## orthorhombic NiCrO4 (Cmcm)
HSE06 hybrid DFT results
calculated minimum direct band gap: 3.42 eV
ρ: 4.13 g/cc